1. Ni6In2SnSb (P-6m2): HSE06 (remark: doubtful: it includes the strain energy of another functional's geometry) energy of formation -0.17 eV per atom
2. monoclinic Rh$_{3}$Co$_{2}$Al$_{5}$ (P2/m): optB88-vdW (remark: doubtful: it includes the strain energy of another functional's geometry) energy of formation -0.87 eV per atom
3. tetragonal Sc$_{5}$Zn$_{4}$Al (P4/mmm): PET-OMat-S (machine-learned potential) energy of formation -0.40 eV per atom
4. tetragonal In$_{5}$Ga$_{2}$N$_{7}$ (I$\bar{4}$m2): r²SCAN+rVV10 energy of formation -0.26 eV per atom